Calculated properties

crystal & case & method & remark & stable charge state q at E$_F$ = E$_V$ (4H-SiC) [e] & stable charge state at the CBM of 4H-SiC [e] \\
\hline
O on C's site with added H near the interface of nitrided SiO2 on the polar faces of 4H-SiC & 0.9 Å inside 4H-SiC at interface 1 with nitrided SiO$_2$ (Si face, (0001)) & TASK & one site in one model; shallow levels aren't counted & 3 & -1 \\